We ran DFT (r2SCAN) on rhombohedral Pb7Mn2Si6O21 (R-3) and found that its highest magnetic moment on any atom is 4.33 μB, its saturation magnetization is 0.00 T and its energy by which FM order is favored over the best competing order is -5 meV per magnetic atom.
We ran Boltzmann equation in r2SCAN on delafossite CuRhO2 (R-3m) (temperature: 100) and found that its mean κ_lat at T = 100 K obtained by solving the phonon Boltzmann equation with r2SCAN force constants is 385.46 W/m·K, its lattice thermal conductivity along the least conductive direction at 100 K (BTE, r2SCAN) is 348.79 W/m·K, its r2SCAN Boltzmann-transport lattice thermal conductivity anisotropy (highest/lowest direction) at 100 K is 1.16, its mean relative spectral width of the phonon modes at 100 K from Boltzmann transport theory at the r²SCAN level is 0.08 % and its r2SCAN BTE coherent share of κ_lat at 100 K is 0.03 %.